| crystal | symmetry | system | method | remark | result |
|---|---|---|---|---|---|
| HfTaMn2 | P4/mmm | (110) surface, 8.7 Å film | r²SCAN | - | net magnetic moment 0.60 μB per atom |
| AuAl8 | I4/mmm | - | WC | - | density of states within about 0.2 eV of the Fermi level 0.328 states/eV per atom |
| Li6UO6 | R-3m, no. 166 | F dopant on an O site (F(O)), 1 in every 24 substituted | DD-r2SCANH | doubtful | computed widest gap near the Fermi level 4.272 eV |
| V3Mn2Co | P4/mmm | - | GGA-PBEsol | - | density of states within about 0.2 eV of the Fermi level 0.708 states/eV per atom; spin polarisation near the Fermi level 48.04 %; shear modulus (Hill average) 104.8 GPa; Young's modulus (Hill average) 275.9 GPa; elastic constant C11 437.3 GPa; elastic constant C12 154.3 GPa |
| PBr5(010) | Pbcm, no. 57 | 8.8 Å thick film | WC | - | computed smallest direct gap 1.959 eV |
| ZrICl | Cm, no. 8 | - | PET-OMat-S+D3(BJ) (machine-learned potential) | - | volume 27.4 Å³ per atom |
| RhIn2(101) | I4/mcm, no. 140 | 10.7 Å thick film | v2-sregTM | doubtful | density of states within about 0.2 eV of the Fermi level 0.421 states/eV per atom |
| ScPtSn | - | (110) film, about 9 Å thick, with Pd for the outermost Pt | GGA-PBEsol | - | computed band gap 0.00 eV |
| RaSrHfSnO6 | F-43m, no. 216 | La dopant on a Ra site (La(Ra)), 1 in every 4 substituted | r²SCAN | doubtful: the cell's symmetry or starting geometry may have kept it from a lower structure | lattice constant a 8.288 Å; mean distance from the doped site to its 12 nearest neighbours 2.824 Å; change in volume per atom 0.202 % |
| La2Au6Al(11-20) | P-3m1, no. 164 | 6.3 Å thick film | HSE12 | - | density of states within about 0.2 eV of the Fermi level 0.356 states/eV per atom |
| ThOI2 | R3m, no. 160 | - | r2SCAN+D3(BJ) | - | hole mass (harmonic mean over directions) 0.526 m_e |
| Mg2YAu(001) | Cmcm, no. 63 | 12.0 Å thick film | BEEF-vdW | - | density of states within about 0.2 eV of the Fermi level 0.721 states/eV per atom |